First-principles data

gaseous GaBr3(OH2)
functional: PBE0-D3(BJ)
smallest Ga-Br interatomic distance, central atom to ligand: 2.268 Å
longest center-to-ligand Ga-Br distance: 2.293 Å
coordination bond length Ga-O, central atom to ligand: 2.095 Å
IAO charge on the central Ga: 0.63 e
net atomic charge of the central gallium atom by Bader partitioning: 1.51 e

gaseous GaBr3(OMe2)⁺, doublet, cation of: tribromo(dimethyl ether)gallium
functional: ωB97X-D3(BJ)
shortest Ga–Br bond length (central atom to ligand): 2.221 Å
largest Ga–Br separation between centre and ligand: 2.356 Å
distance between the gallium and oxygen atoms: 1.931 Å
smallest ∠(Br–Ga–Br): 76 °
maximum bond angle θ(Br-Ga-Br): 126 °
Br-Ga-O bond angle (min.): 106 °